Computed values

monoclinic CaMgC2N4(010) (C2/m), 3.4 Å film / PBEsol / computed minimum vertical band gap: 3.864 eV